DFT results

When interstitial H near the interface of amorphous HfO2 on amorphous InGa3Zn2O8 (3.8 Å into the amorphous HfO2 from interface 2, bonded to 1 O at charge +1, bonded to 3 Hf at charge -1) is calculated with HSE (remark: one site in one model; a metastable level; includes a wider rearrangement of the stack; this method missed its lab check; includes rebonding), the vertical transition level relative to the a-InGa<sub>3</sub>Zn<sub>2</sub>O<sub>8</sub> valence band maximum, q = -1 → 0 is 0.09 eV, the ionic relaxation energy in charge state 0 after a vertical transition from charge state -1 is 1.82 eV and the mass-weighted displacement ΔQ between charge states 0 and -1 is 16.3 amu^½ Å.

When oxygen vacancy (V_O) close to the interface between amorphous Al<sub>2</sub>O<sub>3</sub> and amorphous InGa<sub>3</sub>Zn<sub>2</sub>O<sub>8</sub> (at a depth of 3.2 Å in amorphous Al<sub>2</sub>O<sub>3</sub> from interface 1, 4-fold coordinated by Al) is calculated with HSE (remark: one site in one model; one charge is only metastable; a lower structure may be missing; this method missed its lab check; includes rebonding), the vertical transition level relative to the a-InGa<sub>3</sub>Zn<sub>2</sub>O<sub>8</sub> valence band maximum, q = +1 → +2 is 1.71 eV, the ionic relaxation energy in charge state +2 after a vertical transition from charge state +1 is 2.56 eV and the mass-weighted displacement ΔQ between charge states +2 and +1 is 10.2 amu^½ Å.